Computed values

According to r²SCAN, a Zn atom (neighbours O at 1.90, 1.94 and 1.99 Å; nearest metal Zn at 2.91 Å; 1.95 Å from the defect) at an O vacancy holding one H (charge 0; as H on metal; the missing O was bonded to 2 In, 1 Ga and 1 Zn; nearest metals In at 1.7 Å, Zn at 1.9 Å, Ga at 2.5 Å, In at 2.7 Å and Zn at 3.9 Å) in amorphous In-Ga-Zn-O (In:Ga:Zn = 1:2:1) (remark: not checked against measurements; a learned potential made the glass; the isotropic part lacks core polarization; this form is never the stable one in HSE06) has a zinc-67 isotropic hyperfine constant of 183 MHz, a principal value of A(⁶⁷Zn) with the smallest magnitude of 173 MHz, a ⁶⁷Zn hyperfine principal value (intermediate in magnitude) of 176 MHz and a principal ⁶⁷Zn hyperfine coupling constant of largest magnitude of 200 MHz. At the PBE0-D3(BJ)/SMD//B3LYP-D4 level, Si-Si bond oxidation in an aqueous medium with HO₂⁻ as the oxidant (silicon represented by a Si(OH)F₂-SiH₃ cluster) (3 further explicit waters, etchant at 1 mol/L, multistep oxidation) (remark: this method missed its lab check) shows a maximum Gibbs energy rise from the reactants or any minimum to a later transition state at 25 °C of 33.9 kJ/mol and a log10 of the Eyring rate constant per bond (s⁻¹) at 25 °C and 1 M etchant of 6.9.